trigonal CV2 [P-3m1], +2.25% (0001) biaxial strain; DFT (PBEsol); lattice constant a 2.924 Å; lattice constant c 4.434 Å; density 5.762 g/cm³; mean distance to the nearest neighbour 2.023 Å; shortest distance from C to its first shell of neighbours 2.023 Å; longest distance from C to its first shell of neighbours 2.023 Å; vs observed: unstrained CV2 (Mo2C type, P-3m1): a = 2.9, c = 4.587 Å, density 5.75 g/cm³ (x-ray)
orthorhombic BaSrRu2O6 [Imm2]; DFT (PBE); lattice constant a 5.663 Å; lattice constant b 7.997 Å; lattice constant c 5.704 Å; density 6.726 g/cm³; mean distance to the nearest neighbour 2.132 Å; shortest distance from O to its first shell of neighbours 2.010 Å
trigonal WMo3S3Se5 [P3m1], +1.5% (0001) biaxial strain; PBE+D3(BJ); lattice constant a 3.278 Å; lattice constant c 24.84 Å; density 6.918 g/cm³; mean distance to the nearest neighbour 2.477 Å; shortest distance from Se to its first shell of neighbours 2.526 Å; longest distance from Se to its first shell of neighbours 2.544 Å
orthorhombic NaLiFe2F7 [Imma]; PBE+U; lattice constant a 7.432 Å; lattice constant b 10.74 Å; lattice constant c 7.140 Å